Simulation summary

| Compound | Symmetry | Case | expt. | Method | E<sub>vac</sub> − E<sub>F</sub> [eV] |
|---|---|---|---|---|---|
| strontium ruthenium oxide (SrRuO<sub>3</sub>) | Pnma, No. 62 | (120) facet | SrRuO3 (perovskite, Pnma): work function = 5.2 eV | r²SCAN | 4.24 |
| A15 Cr<sub>3</sub>Si(100) slab | - | - | Cr3Si (phase not stated): work function = 3.23 eV (1400 K, thermionic emission) | r²SCAN | 4.12 |
| ScCd3 | P63/mmc | (0001) surface | - | r²SCAN | 3.96 |
| intermetallic Hf<sub>3</sub>TaRu<sub>4</sub>(100) slab | Im-3m, No. 229 | - | - | r²SCAN | 3.55 |
| intermetallic Y<sub>5</sub>Ni<sub>2</sub>Bi(001) slab | I4/mcm, No. 140 | no spin | - | r²SCAN | 3.76 |
| Hf2Ag | I4/mmm | (107) surface | - | r²SCAN | 3.88 |
| tungsten nickel boride (W<sub>2</sub>NiB<sub>2</sub>) | Immm, No. 71 | (011) facet, no spin | - | r²SCAN | 4.69 |
| intermetallic Dy<sub>2</sub>Ir<sub>2</sub>Sn(310) slab | P4/mbm, No. 127 | - | - | r²SCAN | 3.63 |
| titanium iridium boride (Ti<sub>2</sub>Ir<sub>6</sub>B) | Fm-3m, No. 225 | (110) facet | - | r²SCAN | 4.64 |
| Nb4VZnSb2 | I4/mcm | (101) surface | - | r²SCAN | 4.02 |
| thallium holmium telluride (TlHo<sub>3</sub>Te<sub>2</sub>) | Immm, No. 71 | (010) facet | - | r2SCAN+rVV10 | 3.56 |
| ruthenium niobium oxide (RuNbO<sub>4</sub>) | I4<sub>1</sub>md, No. 109 | (110) facet | - | r2SCAN+rVV10 | 6.24 |